{"formula": "TiMoN2", "sg": "No. 59", "xc": "G0W0@r2SCAN", "τ_e at 2 eV (G₀W₀) [fs]": 8.9, "G₀W₀ IMFP for 2 eV electrons [nm]": 2.2, "G₀W₀ IMFP for 5 eV electrons [nm]": 0.5, "quasihole lifetime at 2 eV from one-shot GW [fs]": 4.8, "hole λ_inel (2 eV, G₀W₀) [nm]": 2.1}